Computed values

Formula; Symmetry; System; Method; Remark; Result
NbMo2ReTe8; Pmm2; Se substituting for Te (site 4 of 4), 1 in 32; HSE06; -; "computed max. energy gap near E_F 1.033 eV; computed energy of the lowest unoccupied state relative to the highest occupied state 1.033 eV"
Co2 Cu1 V1 Zr2; C2/m; -; LAK; doubtful: it includes the strain energy of another functional's geometry; E_f 0.02 eV per atom
Cd5 Se2 Te3; Cm; substitutional phosphorus on the selenium site, 1 in 6; r2SCAN+SOC; doubtful: it includes the strain energy of another functional's geometry; ΔE_sub 2.00 eV
Ga3AlBAs5; Imm2; -; MACE-MPA-0+D3(BJ) (machine-learned potential); -; cell volume per atom 20.9 Å³ per atom